[r²SCAN+rVV10] La2TeI4 in C2/m, monoclinic: energy above the lowest-energy combination of other phases = 27 meV per atom
[r²SCAN] YbGaGe in P63/mmc: compression modulus = 61 GPa
[r²SCAN] SrHfO3 (strontium hafnate) in Im-3, cubic: volume = 13.8 Å3/atom
[r²SCAN] ZrPSe in Immm, orthorhombic: compression modulus = 82 GPa